First-principles data

| crystal | symmetry | system | functional | remark | theoretical electronic band gap [eV] |
|---|---|---|---|---|---|
| hexagonal GeNiZr | P6₃mc, hexagonal | - | HSE06 | - | 0.0 |
| trigonal BaCl₆InLi | P312, trigonal | - | HISS | - | 5.9 |
| orthorhombic C₂GeSi₃ | Cmc2₁, orthorhombic | - | HSEsol | - | 1.8 |
| PbS2 | - | (010) film, about 10 Å thick | N12-SX | - | 1.5 |
| triclinic AlGaMgS₂Se₂ | P1, triclinic | - | HSE06 | - | 3.5 |
| orthorhombic STeW | Pmma, orthorhombic | 2D form, 1 monolayer | TASK | - | 1.6 |
| NbPtAu | Cmcm | (001) surface, 9.2 Å film | LDA | - | 0.0 |
| SrLa2S2F4 | I4/mmm | (100) surface, 4.0 Å film | HISS | - | 4.8 |
| orthorhombic BC₃K₂N₃ | Fdd2, orthorhombic | - | HSE06 | - | 3.5 |
| SrRh2Sn2 | I4/mmm | - | PBEsol+DMFT | - | 0.0 |
| tetragonal HfN₅NbZr₃ | I4mm, tetragonal | (110)-oriented surface, 6.8 Å thick film | LDA | - | 0.0 |
| Lu5Ir2 | C2/c | (110) surface, 11.6 Å film | vdW-DF2 | - | 0.0 |
| tetragonal As₂CuLu | P4/nmm, tetragonal | (100)-oriented surface, 9.5 Å thick film | mBEEF | - | 0.0 |
| Ti6Ni3AgAl2 | I4mm | - | HSEsol | - | 0.0 |
| CsMnInCl6 | P312 | (11-20) surface, 13.1 Å film | HSE06 | - | 4.0 |
| tetragonal MgTe₃Zn₂ | I-4m2, tetragonal | (100)-oriented surface, 4.4 Å thick film | HISS | - | 3.5 |
| monoclinic Au₂Cu₅Pd₄ | C2/m, monoclinic | (100)-oriented surface, 12.8 Å thick film | HSE06 | - | 0.0 |
| cubic Bi₅Se₈ | F-43m, cubic | (001)-oriented surface, 17.9 Å thick film | HSE06 | - | 0.0 |
| rhombohedral Al₄As₃GaP₂ | R3m, rhombohedral | (11-20)-oriented surface, 7.9 Å thick film | LDA | - | 1.1 |
| RaSrCdSb2 | Cmc21 | (010) surface, 9.4 Å film | HISS | - | 1.0 |
| Hf2AlN MAX phase | P63/mmc | - | HSE06 | - | 0.0 |
| hexagonal CoCuRu₂ | P-6m2, hexagonal | (11-20)-oriented surface, 7.8 Å thick film | HSEsol | - | 0.0 |
| cubic O₈PbSr₇ | Fm-3m, cubic | - | vdW-DF-C09 | - | 2.7 |
| rhombohedral Ta₆V₇ | R-3m, rhombohedral | (10-11)-oriented surface, 4.3 Å thick film | HSE06 | - | 0.0 |
| cubic LiRhSnZr | F-43m, cubic | (110)-oriented surface, 4.5 Å thick film | r2SCAN | - | 0.3 |
| Cu2HgGeSe2Te2 | Fmm2 | (110) surface, 8.9 Å film | HSE06 | - | 0.4 |
| monoclinic HgMgS₂Se₂Zn₂ | Cm, monoclinic | - | r2SCAN | - | 1.4 |
| orthorhombic CoCrP | Pnma, orthorhombic | - | HSE12 | - | 0.0 |
| triclinic BO₃Sb | P-1, triclinic | 2D form, 4 layers thick | rev-vdW-DF2 | - | 3.0 |
| monoclinic BaBi₂PdRh | P2₁/m, monoclinic | - | optB88-vdW | - | 0.0 |
| tetragonal CuPtSc | I4mm, tetragonal | (100)-oriented surface, 6.7 Å thick film | WC | - | 0.0 |
| tetragonal Bi₂NiO₆ | P4₂/mnm, tetragonal | (001)-oriented surface, 4.9 Å thick film | HSE06 | doubtful | 0.6 |